First-principles data

Crystal	Symmetry	Theory	Phonon contribution to the basal-plane electrical resistivity at 300 K [μΩ-cm]	Phonon contribution to the c-axis resistivity at 300 K [μΩ-cm]	Dimensionless electron–phonon coupling λ$_{el}$-ph	Electron mean free path λ (300 K) [nm]
RuWTi$_4$	P4/mmm, no. 123	DFT (PBEsol)	47.38	106.8	1.296	1.562